First-principles data

At the scalar-relativistic Hartree-Fock level, an isolated pair of neutral V and Ga atoms (lowest electronic state found, head-on collision, by centre-of-mass energy) (remark: not checked against measurements) shows a distance of closest approach r$_{0}$ at E = 1 eV of 2.184 Å, a distance of closest approach r$_{0}$ at E = 3 eV of 1.909 Å, a distance of closest approach r$_{0}$ at E = 10 eV of 1.589 Å, a distance of closest approach r$_{0}$ at E = 30 eV of 1.296 Å, a distance of closest approach r$_{0}$ at E = 100 eV of 1.002 Å and a distance of closest approach r$_{0}$ at E = 300 eV of 0.748 Å. According to HSE06 on r2SCAN geometries (VASP), Tl on Si's site at the I3 (T2) stacking fault on (0001) in hexagonal Si (elemental silicon) in P6$_{3}$/mmc, No. 194 (defect charge of -1) (remark: not checked against measurements) has an E$_{seg}$ at the site nearest the fault plane, negative for binding of 0.015 eV.